DFT results

| formula | space group | system | theory | result |
|---|---|---|---|---|
| BeZnSe2 | P-4m2 | - | PBEsol | lowest ω_opt(Γ) (< 0 if imaginary) 98.77 1/cm; average κ_L at 300 K 22.93 W/m-K; lattice thermal conductivity perpendicular to the c axis at 300 K 24.86 W/m-K; c-axis phonon thermal conductivity κ_ph at T = 300 K 19.05 W/m-K; isotopically pure lattice thermal conductivity κ_pure at 300 K, averaged over x, y and z 25.59 W/m-K |
| MgIrP | P-6m2 | - | SevenNet-l3i5 (machine-learned potential) | lowest ω_opt(Γ) (< 0 if imaginary) -82.74 1/cm |
| chalcopyrite silver indium sulfide | No. 122 | +4.5% shear deformation between [100] and [001] | r2SCAN | lowest ω_opt(Γ) (< 0 if imaginary) 32.29 1/cm |
| Cd4SbAsBr2 | No. 82 | at the lattice parameters of Cd4SbAsI2 | HSE06 | lowest ω_opt(Γ) (< 0 if imaginary) -28.56 1/cm |
| LiCuSc2Se4 | I-42m | - | optB88-vdW | lowest ω_opt(Γ) (< 0 if imaginary) 37.77 1/cm |
| MgCd3S3Se | No. 156 | under 1 GPa pressure | SG4 | lowest ω_opt(Γ) (< 0 if imaginary) 30.69 1/cm |
| Pb2CdSn2S5 | No. 166 | (0001) in-plane biaxial strain of +0.75% | PET-MAD-S 1.6 (machine-learned potential) | lowest ω_opt(Γ) (< 0 if imaginary) 18.42 1/cm |
| BaMgAg2Al2 | No. 164 | - | r2SCAN | lowest ω_opt(Γ) (< 0 if imaginary) 69.14 1/cm |
| AgAl2AsSe2 | I-4m2 | - | PBEsol | lowest ω_opt(Γ) (< 0 if imaginary) 38.91 1/cm |
| InAl5As3Bi3 | No. 156 | - | r2SCAN | lowest ω_opt(Γ) (< 0 if imaginary) 27.39 1/cm; average κ_L at 300 K 15.02 W/m-K; lattice thermal conductivity perpendicular to the c axis at 300 K 18.03 W/m-K; isotopically pure lattice thermal conductivity κ_pure at 300 K, averaged over x, y and z 15.03 W/m-K |
| Ba2Zn4Al2SiGe | Amm2 | -0.75% uniaxial strain along [001] | PET-MAD-S 1.6 (machine-learned potential) | lowest ω_opt(Γ) (< 0 if imaginary) 40.07 1/cm |
| Ba2Cu2Cd2S5 | No. 12 | - | r2SCAN | lowest ω_opt(Γ) (< 0 if imaginary) 41.10 1/cm; ⟨ε_∞⟩ 6.196; mean long-wavelength refractive index 2.489 |